First-principles data

Compound	Symmetry	System	Method	Remark	Formation enthalpy [eV]
orthorhombic intermetallic LaAuAl	Pnma	neutral aluminum vacancy, under aluminum-rich conditions	r2SCAN meta-GGA	-	1.2
cubic BaFeO3	-	neutral oxygen vacancy, under oxygen-rich conditions	r²SCAN+U	-	0.2
monoclinic Y6Ge3SeS2	C2/m	neutral germanium vacancy, 4i site at (0.33, 0, 0.67), Ge-rich conditions	r2SCAN meta-GGA	-	2.1
BaV13O18	P1	neutral O vacancy, site 1a at 0.41 0.46 0.78, O-rich	r²SCAN+U	-	5.6
CuZn2AlSe4	I-42m	neutral Cu vacancy, Cu-rich	r2SCAN meta-GGA	-	0.5
monoclinic Ca3Al2N4 (calcium aluminum nitride)	C2/c	neutral calcium vacancy, Wyckoff 4e, x = 0, y = 0.1, z = 0.25, calcium-rich growth conditions	r2SCAN meta-GGA	-	4.6
rocksalt DyAs	-	neutral arsenic vacancy, under arsenic-rich conditions	r2SCAN meta-GGA	-	3.7
tetragonal Bi3O2S3	I4/mmm	neutral oxygen vacancy, under oxygen-rich conditions	r²SCAN+rVV10	-	3.5
SrAgTeF	P4/nmm	neutral Sr vacancy, Sr-rich	r2SCAN meta-GGA	-	5.3
tetragonal Fe2TeO6	P42/mnm	neutral tellurium vacancy, under tellurium-rich conditions	r²SCAN+U	-	10.3
β-BiFeO3	Pnma	neutral bismuth vacancy, under bismuth-rich conditions	r²SCAN+U	Another defect let the crystal relax to a form that is 4 meV per atom lower, so the crystal is unstable at 0 K	4.8
tetragonal NbP (niobium phosphide)	I41md	neutral phosphorus vacancy, under phosphorus-rich conditions	r2SCAN meta-GGA	-	4.4
Cu2HgSiS4	Pmn21	neutral Hg vacancy, Hg-rich	r2SCAN meta-GGA	-	0.8
tetragonal Ba2IrO4 (barium iridium oxide)	I4/mmm	neutral barium vacancy, under barium-rich conditions	r2SCAN meta-GGA	-	6.0
trigonal SrMn2Sb2 (strontium manganese antimonide)	P-3m1	neutral manganese vacancy, under manganese-rich conditions	r²SCAN+rVV10	-	1.3
rhombohedral Rb4CdCl6 (rubidium cadmium chloride)	R-3c	neutral rubidium vacancy, under Rb-rich growth conditions, 6a site at x = 0, y = 0, z = 0.25	r²SCAN+rVV10	-	5.6